DFT results

r2SCAN ΔSCF on r2SCAN+rVV10 geometries gives a surface Ru atom (bonded to H and 9 Ru, and to C of the adsorbate; level with the adsorbate-free surface's top heavy atom; one of 2 alike) beside intact adsorbed Pt(MeCp)Me3 on clean Ru(0001) (coverage 0.99 per nm²) (remark: its lab check passed, but had no case like this; partly dissociated, with a bond stretched by over 18%; at best metastable, as a reacted form is lower) a binding energy of the Ru 3d5/2 photoemission line (zero at the Fermi level, calibrated using one measured line) of 279.72 eV, a ΔBE(Ru 3d5/2) vs. the substrate peak of -0.27 eV, a Ru 3d5/2 XPS shift due to initial-state effects, measured from the substrate's own peak of -0.24 eV and a core-hole screening contribution to the Ru 3d5/2 BE shift relative to the substrate signal of -0.03 eV.